* MnTiO4 in Cmmm, temperature: 300: Boltzmann equation in r²SCAN+U mean phonon Γ/ω at 300 K (r2SCAN+U BTE) 1.75 %, proportion of κ_lat due to intermode phonon tunnelling at 300 K (Boltzmann transport, r²SCAN+U) 1.56 %
* NiPtRh2O6 in R3, temperature: 300: Boltzmann equation in r²SCAN+U mean phonon Γ/ω at 300 K (r2SCAN+U BTE) 0.55 %, proportion of κ_lat due to intermode phonon tunnelling at 300 K (Boltzmann transport, r²SCAN+U) 0.31 %
* Rb2CuScCl6 in Fm-3m, temperature: 300: Boltzmann equation in r²SCAN+U+rVV10 mean phonon Γ/ω at 300 K (r2SCAN+U BTE) 24.28 %
* Cs5NiO2(O2)2 in P-1, temperature: 300: Boltzmann equation in r²SCAN+U mean phonon Γ/ω at 300 K (r2SCAN+U BTE) 8.15 %
* paramelaconite (Cu4O3), temperature: 300, grain: 50: Boltzmann equation in r²SCAN+U mean phonon Γ/ω at 300 K (r2SCAN+U BTE) 1.04 %, proportion of κ_lat due to intermode phonon tunnelling at 300 K (Boltzmann transport, r²SCAN+U) 2.81 %
* FeSbO4 in Cmmm, temperature: 300: Boltzmann equation in r²SCAN+U mean phonon Γ/ω at 300 K (r2SCAN+U BTE) 0.98 %, proportion of κ_lat due to intermode phonon tunnelling at 300 K (Boltzmann transport, r²SCAN+U) 0.79 %
* ZnNi3O4 in Pm-3m, temperature: 300, grain: 20: Boltzmann equation in r²SCAN+U mean phonon Γ/ω at 300 K (r2SCAN+U BTE) 2.03 %, proportion of κ_lat due to intermode phonon tunnelling at 300 K (Boltzmann transport, r²SCAN+U) 1.57 %
* O3-lithium chromium oxide, temperature: 300, grain: 20: Boltzmann equation in r²SCAN+U mean phonon Γ/ω at 300 K (r2SCAN+U BTE) 2.38 %, proportion of κ_lat due to intermode phonon tunnelling at 300 K (Boltzmann transport, r²SCAN+U) 1.57 %
* K3NaNi2O4 in C2/m, temperature: 300: Boltzmann equation in r²SCAN+U mean phonon Γ/ω at 300 K (r2SCAN+U BTE) 14.19 %